First-principles data

| formula | symmetry | case | theory | remark | result |
|---|---|---|---|---|---|
| β-Ga2O3 | C2/m, no. 12 | C_{O}–S_{O} center, charge +1, spin 1/2, on the O site with 3 Ga at a mean 1.91 Å and the O site with 3 Ga at a mean 1.91 Å, about C1 symmetry, nucleus: Ga with 3 O at 1.80 to 1.82 Å and 1 S at 2.23 Å, 3.14 Å from the atom with the most spin | HSE | this charge is never the stable one; the isotropic part lacks core polarization | isotropic hf interaction constant a of ⁶⁹Ga 35.3 MHz; anisotropic part (A∥ − a_iso)/2 of the ⁶⁹Ga hyperfine interaction 3.37 MHz |
| the reaction Si3H8* → SiH3SiH2* + SiH3* on Si-terminated C54-TiSi2(111) precovered with 5.9 I per nm² | - | 1.36 nm² cell | harmonic transition-state theory on r2SCAN+rVV10//rev-vdW-DF2 | the same calculation in rev-vdW-DF2 missed its lab check on clean surfaces' barriers; the layer rearranges into a higher form than its reference, and a lower one may exist; the surface itself rearranges; the layer has a lower arrangement that the search missed | common logarithm of the rate constant of the back reaction in s⁻¹ per site, at 300 °C and unit coverages 0.0 |
| sandwich of non-crystalline Al2O3 between molybdenum (110) slabs enriched in oxygen by 6.2 atoms per nm² | - | O atom (bonded to 4 Al at 1.84 to 2.08 Å; 2.5 Å from the defect's centre; 4.4 Å into the amorphous Al2O3 from the electrode's outer plane) at an O vacancy (3.7 Å into the amorphous Al2O3 from the electrode's outer plane) in a stack | r²SCAN | one small model of the interface; the stack has a lower, rebuilt form | ground-state atoms-in-molecules (AIM) charge on O -1.78 e; number of electrons gained by the core-ionized atom in bands within ~1 eV of E_F 0.00 |
| CH3 adsorbed on Rh(100) | - | - | detailed balance with unit sticking on rev-vdW-DF2 | this method missed its lab check on binding energies | log₁₀ of the desorption rate coefficient in s⁻¹ at 200 °C -6.4; log₁₀ of the desorption rate coefficient in s⁻¹ at 300 °C -2.5; log₁₀ of the desorption rate coefficient in s⁻¹ at 400 °C 0.2 |
| pristine W(110) after an uptake of 7.1 Cl atoms nm⁻² | - | recoil ejection of W from the surface, W pushed directly away from the surface along its normal, 10 W-W and 2 W-Cl bonds holding it, 1.93 Å beneath the uppermost atom, 0.85 nm² cell at 0 K | PBEsol on r2SCAN geometries | the same calculation in r2SCAN missed its lab check on differences between elements' cohesive energies; the free atom's calculated spin isn't the real one's | unrelaxed removal energy of neutral W (all atoms fixed) 10.69 eV |
| cation–anion codoped Pca2₁ HfO2 (La on 6.25% of cation sites, H on 3.12% of anion sites) | - | σ = 0, Hf30La2O62H2 SQS (one configuration), monodomain, direction 1 = longest axis, direction 3 = +P defined from the fluorite structure | HSE | not checked against measurements | C44 96 GPa; C55 82 GPa; C66 121 GPa |
| a-GaZnO (Ga:Zn = 1:5) | - | O atom (bonded to 1 Ga and 3 Zn; 3.05 Å from the defect) at an O vacancy (charge +2; the missing O was bonded to 1 Ga and 2 Zn; nearest metals Zn at 2.0 Å, Zn at 2.7 Å, Ga at 2.7 Å, Zn at 2.8 Å and Zn at 3.0 Å) | LAK on r2SCAN geometries | such values missed their lab check; a learned potential made the glass; includes a lasting rearrangement of the glass | electric quadrupole coupling constant C_Q of the O-17 nucleus 1.71 MHz |
| reaction TaCp(NH)* → Ta(NH)* + (Cp)* on N-terminated ε-TaN(10-11) | - | - | r2SCAN+rVV10//rev-vdW-DF2 | the same calculation in rev-vdW-DF2 missed its lab check; the saddle has no imaginary mode on a rigid slab; a much lower path may exist | energy barrier for the surface reaction from the adsorbed initial state 2.80 eV |
| oxygen interstitial defect in a-Ga-Zn-O, Ga/Zn = 1/2 | - | charge -2, as an oxide ion, with O bonded to Ga at 1.81 Å, Zn at 1.92 Å, Zn at 1.94 Å | r²SCAN | a learned potential made the glass | highest harmonic vibrational frequency of the defect atoms (host fixed) 714 cm^-1; Bader charge of that O -1.31 e |
| barium-doped HfO2, monoclinic P21/c polymorph, 6.25% cation-site substitution, 3.12% of O sites vacant as compensation | - | epitaxially strained to the (111) plane of the polar phase at +2% biaxial strain, in its own lowest-energy orientation, single Hf30Ba2O62 SQS | DFT-LDA | not checked against measurements; the monoclinic phase is strongly distorted | one third of the trace of the static dielectric tensor at fixed strain 31.2; clamped static ε_⊥, with the long axis at approx. 55° and the twofold axis at approx. 55° to the film normal and the normal within its acute angle 31.5; mean optical dielectric constant 4.92; smallest eigenvalue of the static ε_r tensor at zero strain change 19.9; middle eigenvalue of the static dielectric tensor at fixed strain 25.7; ε_max^S (static, largest principal value) 47.9 |
| interstitial C near the interface between nitrided SiO2 and the polar faces of 4H-SiC | - | 0.4 Å into the 4H-SiC from interface 1, the Si face, (0001), of 4H-SiC against nitrided SiO2, bonded to 4 Si at charge +2, bonded to 4 Si at charge -2 | HSE | one site in one model; the defect moves or rebonds away from this site; this method missed its lab check | isotropic C-13 hyperfine coupling of the atom with the largest spin density, charge state +1 50.8 MHz |
| a CuInP2S6-type monolayer of AgLaP2Se6 | - | relaxed from a polar start, dipole pointing down | r2SCAN+rVV10 | not checked against measurements; another form is lower than the polar one | valence band maximum relative to the vacuum above (at M) -6.163 eV; conduction band edge at K with respect to the vacuum level above the slab -4.031 eV |
| monoclinic ZrO2 | - | N_{O} center, O site, CN = 3 (Zr), d_avg = 2.09 Å, M = 1 μB (q = +2), 0 μB (q = +1), metastable at q = +1 | HSE | it has rearranged away from the named sites; one charge is never the lowest (negative U); the host also self-traps holes; from an extrapolated curve; such barriers missed their lab check, and real ones can be far lower | classical barrier for hole capture at charge state +1 (configuration-coordinate diagram) 0.03 eV |
| polar orthorhombic (Pca21) HfO2 with Ba on 3.12% of the cation sites and Ta on 6.25% of the cation sites | - | stress-free, one quasi-random Hf29Ta2BaO64 cell, uniform polarization reversal through the tetragonal structure | r2SCAN+rVV10 | - | mean anion displacement between the two polarization states, relative to the cations 0.579 Å; Z* of an anion averaged over its travel -1.95 e |
| Sc,Mo-codoped polar orthorhombic Hf0.5Zr0.5O2 (Pca2₁) with 12.5% Sc and 6.25% Mo on the cation sites | - | σ = 0, Hf13Zr13Sc4Mo2O64 SQS (one configuration), monodomain, direction 1 = longest axis, direction 3 = +P defined from the fluorite structure | r2SCAN+rVV10 | not checked against measurements | C44 85 GPa; C55 77 GPa; C66 116 GPa |
| cluster of 6 Re atoms on a WS2 monolayer | - | most stable isomer not lying flat on the surface | r2SCAN+rVV10 | - | d_min(Re-Re) in the cluster 2.44 Å; shortest bond length to surface S 2.32 Å; cluster net charge from Bader analysis 1.28 e; cluster net spin magnetic moment from Hirshfeld analysis 2.7 Bohr magnetons; cluster/support interaction energy with the isolated cluster kept at its adsorbed geometry (positive for attraction) 4.85 eV |
| Ru(CH2CHCHCH2)(PhEt) adsorbed on Ru(10-15) precovered with 5.9 O per nm² | - | 1.69 nm² cell, PhEt: ethylbenzene | rev-vdW-DF2 | this method missed its lab check on clean surfaces; the layer rearranges into a higher form than its reference, and a lower one may exist; the search may have missed a lower arrangement of the layer | adsorbate binding energy (negative = attractive) -2.95 eV; adsorption energy difference from the bare surface (positive if weaker) 1.57 eV |
| interstitial N at the coincidence interface of Si-terminated NiSi2(111) with O-terminated α-quartz SiO2(0001) | - | one solute atom per 0.88 nm², matched at 7:4 surface cells, rotated by 19.1°, SiO2 strained by 2.4% and 2.4% | r²SCAN | this method missed its lab check; an idealized interface, with no sites tried inside the SiO2; the partner has distorted; may depend strongly on the coverage; the conductor would break within itself first; the bare oxygen-rich face may have a lower form | effect of solute on work of separation, per solute atom, Rice-Wang (positive = cohesion-enhancing, negative = embrittling), NiSi2-side fracture surface carrying the solute 0.27 eV; change in interfacial work of separation ΔW_sep per area, solute on the NiSi2 side after fracture 0.05 J m⁻² |
| amorphous In-Ga oxide (In:Ga = 1:1) | - | In atom (bonded to 4 O; to 5 O without the defect; 3.68 Å from the defect) at an O vacancy (charge +2; the missing O was bonded to 1 In and 2 Ga; nearest metals In at 2.4 Å, Ga at 2.9 Å, In at 3.3 Å, Ga at 3.4 Å and Ga at 3.5 Å) | HSE06 on r2SCAN geometries | such values missed their lab check, which had only other elements; a learned potential made the glass; includes a lasting rearrangement of the glass; the sign means little, as η is near 1 | ¹¹⁵In quadrupole coupling C_Q (eQV_zz/h) 275 MHz |
| amorphous SiO2 containing 1.4 free OH per nm² | - | ligand transfer O* + POCl3 → O-POCl2* + Cl*, which hands Cl to a top Si atom (originally bonded to 4 O), in-plane supercell area: 1.45 nm2 | transition-state theory on ωB97M-V//r2SCAN+rVV10 | not checked against measurements; a lower path may exist; one patch of a glass that a learned potential made; the site is in a strained three-membered ring; the surface is metastable, as it has a lower form | log10 of the pseudo-first-order rate constant in s⁻¹ per free site, from the gas at 1 Torr and 150 °C -18.8; log10 of the pseudo-first-order rate constant in s⁻¹ per free site, from the gas at 1 Torr and 250 °C -15.2; log10 of the pseudo-first-order rate constant in s⁻¹ per free site, from the gas at 1 Torr and 350 °C -12.7; log10 of the first-order rate constant in s⁻¹ for reaction of the adsorbed reactant at 150 °C -16.6; log10 of the first-order rate constant in s⁻¹ for reaction of the adsorbed reactant at 250 °C -11.2; log10 of the first-order rate constant in s⁻¹ for reaction of the adsorbed reactant at 350 °C -7.5 |
| gas-phase abstraction Cu(P(CH3)3)(acac) + Cl → Cu(CH3C(O)CHC(CH2)O)(P(CH3)3) + HCl | - | acac: acetylacetonate | transition-state theory with Eckart tunneling on PBE0-D3(BJ)//ωB97X-D3(BJ) | not checked against measurements; overstated, as the saddle lies below the reactants; the pair may be trapped as a complex | common logarithm of the high-pressure limiting rate coefficient in cm³ molecule⁻¹ s⁻¹ at 100 °C -9.4; common logarithm of the high-pressure limiting rate coefficient in cm³ molecule⁻¹ s⁻¹ at 200 °C -9.4; common logarithm of the high-pressure limiting rate coefficient in cm³ molecule⁻¹ s⁻¹ at 300 °C -9.3; common logarithm of the high-pressure limiting rate coefficient in cm³ molecule⁻¹ s⁻¹ at 400 °C -9.3 |
| HfSSe (S-Hf-Se from the bottom) on ZrS2 bilayer in AbC AbC stacking | - | sites labeled bottom to top, uppercase for anions and lowercase for cations, strained to the same lattice parameter | DFT-LDA | not checked against measurements | valence band edge referenced to the upper vacuum level -5.819 eV; E_CBM w.r.t. the vacuum above the top surface -5.558 eV |
| antipolar orthorhombic (Pbca) HfO2 with Mg on 3.12% of the cation sites and Ta on 6.25% of the cation sites | - | stress-free, one quasi-random Hf29Ta2MgO64 cell | GGA-PBEsol | not checked against measurements | energy relative to the polar o-phase (Pca2_1) -16.0 meV per formula unit |
| a single Rh adatom on Pt(100) | - | - | transition-state theory on r2SCAN+rVV10 | this method missed its lab check on barriers; functionals disagree on its spin; the prefactor is assumed, and may be tenfold off | surface exchange rate per path for the adatom at 25 °C 19000 s⁻¹; surface exchange rate per path for the adatom at 100 °C 860000 s⁻¹; surface exchange rate per path for the adatom at 250 °C 6.6e+07 s⁻¹; surface exchange rate per path for the adatom at 400 °C 7.3e+08 s⁻¹ |
| tetragonal NbAl3 | I4/mmm, no. 139 | lanthanum diffusing by the vacancy mechanism, replacing aluminum, with an aluminum-site vacancy as its partner | r²SCAN | this method missed its lab check | Q at fixed vacancy concentration 1.27 eV |
| sphalerite-type ZnS(110) with a 2:1 mix of molecular and dissociated (SH + H) H2S, totaling one molecule per surface Zn | - | band of the free S-H stretch of hydrogen-bonded SH2 bonded to Zn (one mode per cell) at the reacting site after the step S-H* + HfCl4 → S-HfCl3* + HCl, slab model with a cell area of 1.2 nm² | r2SCAN+rVV10 | the product may have lower forms; rough for a hydrogen-bonded group | Morse-estimated fundamental ν_01 2504 cm^-1 |
| non-crystalline In–Ga–Zn oxide with [In]:[Ga]:[Zn] = 1:2:1 | - | Zn atom (neighbours O at 1.85, 1.86 and 1.89 Å; nearest metal Ga at 2.99 Å; 2.54 Å from the defect) at an O vacancy (charge +2; the missing O was bonded to 2 In, 1 Ga and 1 Zn; nearest metals In at 2.3 Å, In at 2.5 Å, Ga at 2.5 Å, Zn at 2.5 Å and In at 3.3 Å) | r²SCAN | not checked against measurements; a learned potential made the glass; without the cell's charged background, about 0.2 eV higher per unit of positive charge; with the core hole its sign may differ | initial-state chemical shift of the Zn 1s binding energy from its mean in the defect-free film 1.06 eV; Zn 1s binding energy shift in the initial-state approximation, relative to the same atom without the defect 1.21 eV |
| diffusion of the Co self-interstitial along the coincidence interface of B20 CoSi(001) with Ti(0001) | - | heterointerface cell of 6:15 surface cells at 0°, Ti lattice strained to fit by 3.4% and -0.5% | GGA-PBEsol | the same calculation in r2SCAN missed its lab check; an idealized interface; not relaxed in its magnetic state; the interface was relaxed in a higher electronic state | defect formation energy at the boundary minus that of the same defect in bulk CoSi -5.08 eV |
| stibnite Sb2S3 | Pnma | interstitial W, in the growth that favours it most, with chemical potentials relative to the elements of -1.68 eV for W | r2SCAN+rVV10 with HSE06 band edges | a lower state may be missing; not checked against measurements | formation energy (charge -2, Fermi level at VBM) 6.75 eV; formation energy (charge -3, Fermi level at VBM) 8.29 eV; formation energy (charge -4, Fermi level at VBM) 9.71 eV |
| decomposition of Ni(PF3)4(g) into Ni(s) and 4 PF3(g) | - | - | RPBE//rev-vdW-DF2 | this method missed its lab check, putting depositions too far uphill | Gibbs free energy change at 200 °C for gaseous reactants and products each at 1 bar -1.11 eV; Gibbs free energy change at 300 °C for gaseous reactants and products each at 1 bar -1.59 eV; Gibbs free energy change at 400 °C for gaseous reactants and products each at 1 bar -2.06 eV |
| amorphous In-Ga-Zn oxide (In:Ga:Zn = 3:1:1) | - | O atom (neighbours Ga at 1.86 Å (which has 4 O), In at 2.03 Å (4 O), Zn at 2.07 Å (4 O); 2.88 Å from the defect) at an O vacancy (charge +2; the missing O was bonded to 4 In; nearest metals In at 2.2 Å, In at 2.5 Å, In at 2.6 Å, In at 2.7 Å and In at 3.1 Å) | LAK ΔSCF on r2SCAN geometries | not checked against measurements; a learned potential made the glass; without the cell's charged background, about 0.2 eV higher per unit of positive charge | O 1s chemical shift in binding energy, referenced to the average of all O sites in the defect-free film 0.75 eV |
| V_OH defect (one H inside an O vacancy) in a-In-Sn-Zn-O with In:Sn:Zn = 4:1:1 | - | charge -1, with H bonded to In at 1.82 Å, Sn at 2.25 Å, In at 2.41 Å, and 2.64 Å from the nearest O | r²SCAN | a learned potential made the glass; this method's wavenumbers just missed their lab check | highest-frequency H vibrational mode (harmonic) 1362 cm^-1; Bader charge of the hydrogen atom -0.47 e |